Simulation summary

r2SCAN gives Sn₂GePb₅ (Cmm2) (under biaxial strain of +3% in the (001) plane, other dimensions fixed) (remark: without LO-TO splitting) a top optical phonon of 168 cm⁻¹.
PBEsol predicts that NiCo₃Rh₂Ti₂ (Fmmm) (uniaxial strain ∥ [001]: +2.4%) (remark: without LO-TO splitting) has a top optical phonon of 288 cm⁻¹.
PBEsol gives TiIrRhCd (I-4m2) (on the lattice of TiIrRhIn) (remark: without LO-TO splitting) a top optical phonon of 224 cm⁻¹.
PBEsol gives Ba₂Zn₂SiIn (P6̄m2) (remark: without LO-TO splitting) a top optical phonon of 237 cm⁻¹.